First-principles data

r2SCAN+rVV10 run on hydroxylated α-cristobalite SiO2(101) (single silanols, 4.9 OH/nm²), band of the rock of CH3 bonded to Hf (the higher in wavenumber of 2 such; one mode per cell) at the reacting site after the step O-H* + HfCp2Me2 → O-Hf(C5H5)2Me* + CH4, cell area 1.6 nm² (remark: the product may have lower forms) finished: share of the assigned vibration in the band = 80 %